[DFT-r2SCAN] orthorhombic Zr₂ZnP (No. 38): orbital-resolved DOS at E_F for Zr 4d (eV⁻¹ per Zr atom) = 0.95, orbital-resolved DOS at E_F for Zn 3d (eV⁻¹ per Zn atom) = 0.033, orbital-resolved DOS at E_F for P 3p (eV⁻¹ per P atom) = 0.051